Formula	Symmetry	Case	Method	Result
ordered Hf0.125Ti0.875Si	Fmmm	under biaxial strain of +3% in the (100) plane, other dimensions fixed	DFT (PBEsol)	DOS within ~0.4 eV of E_F 0.626 states/eV per atom; E_strain 23.24 meV atom⁻¹; avg. in-plane stress (+ = tension) 8.290 GPa
HfMn6Sn4Ge2	P6/mmm	-	DFT (PBEsol)	DOS within ~0.4 eV of E_F 0.556 states/eV per atom; spin polarization around the Fermi energy -3.43 %; maximum atom-resolved spin moment 2.181 μ_B